First-principles data

Σ73 (11 -3 4)[11-2] symmetric tilt grain boundary in bcc W by DFT-r2SCAN → nearest-neighbour W–W spacing (minimum) 2.56 Å